First-principles data

Compound; Space group; Case; Functional; Remark; Result
RaNiBr6; No. 166; -; r2SCAN; -; volume 30.0 Å³/atom
CaY2Ru; P4/mmm; -; r2SCAN; -; formation energy -0.24 eV/atom
YInSe2S; No. 9; -; r2SCAN; -; "mean distance from Se to its 4 nearest neighbours 2.820 Å; mean distance from S to its 4 nearest neighbours 2.753 Å"
KAu2SbSe4; I-42m; -; PBEsol; -; theoretical band gap 0.00 eV
AgSbS; No. 31; fixed CuSbS cell; PBEsol; -; density of states within about 0.2 eV of the Fermi level 0.306 states/eV per atom
ordered Y2S2Te0.5Se0.5; No. 12; -; r2SCAN; -; volume 29.0 Å³/atom
NbTi2Mo3; No. 38; -; PET-OMAD-S (machine-learned potential); -; lowest optical phonon at the zone centre (negative if imaginary) 117.2 cm⁻¹
Cd5Se3Te2; Imm2; +1.6% biaxial strain in the (010) plane, other dimensions held; r2SCAN; without LO-TO splitting; highest zone-center phonon 181 cm-1